- OH adsorbed on Co(0001), with a full layer of H in fcc hollows, coverage 1.19 per nm², intact: vdW-DF2 (remark: at best metastable, as a reacted form is lower in r2SCAN+rVV10; a bond of the surface opens) d_min(O_ads-Co_surf) 2.06 Å
- GaAs (gallium monoarsenide), substitutional oxygen impurity at the arsenic site complexed with a substitutional boron impurity at the gallium site, charge -1, Cs symmetry, local vibrational mode: the 2nd highest of 4: PBEsol at r2SCAN's lattice harmonic wavenumber for a supercell of 64 lattice sites with single-k-point sampling 546 cm⁻¹